| crystal | system | functional | remark | result |
|---|---|---|---|---|
| O vacancy in the interface region of SiO₂ on Si(001), model 3 | 0.4 Å deep in a-SiO₂, measured from interface 1 | TASK | one site in one model; one charge is only metastable; the same calculation in HSE06 missed its lab check | (+2/0) charge transition level above the Si VBM -1.50 eV; (+1/0) charge transition level above the Si VBM -3.06 eV |
| oxygen vacancy near the interface of silicon (001) with HfSiO₄ | depth 7.1 Å in a-HfSiO₄ from interface 1, top Si(001) face/HfSiO₄, site bound to 1 Si and 2 Hf | HISS | one site in one model; one charge is only metastable; a nearby site is lower; a lower state of another sort isn't counted; not converged with the cell's size; a lower structure may be missing; the same calculation in HSE06 missed its lab check | (+2/+1) charge transition level above the Si VBM 2.11 eV |
| a Si dangling bond (backed by two N and one O) with P in place of the Si near the interface of Si2N2O on Si(001) | 3.4 Å into the amorphous Si2N2O from interface 2 | HSE06 | one site in one model; one charge is only metastable; this method missed its lab check | (+1/0) charge transition level above the Si VBM -0.57 eV; (0/-1) charge transition level above the Si VBM 2.48 eV |